DFT results

We ran r²SCAN on C20 Cu1 Hf8 S16 Ti24 [R-3m, No. 166] (non-spin-polarized) and found that its density ρ is 6.17 g cm⁻³, its cohesive energy of the solid is 6.58 eV/atom and its density of states at the Fermi level is 0.316 per eV per atom.
We ran r²SCAN on the (21-30) surface plane of Ba3 O4 [P63mc, No. 186] and found that its E_surf is 0.49 J/m2.
We ran r²SCAN on H3 Ni4 [I4/mmm, No. 139] and found that its formation energy per atom is 0.02 eV/atom.
We ran HSE06 on seifertite (SiO2) and found that its calculated E_gap is 7.85 eV. In the lab, SiO2 (quartz, P3121) shows a band gap of 9.0 eV (approximate).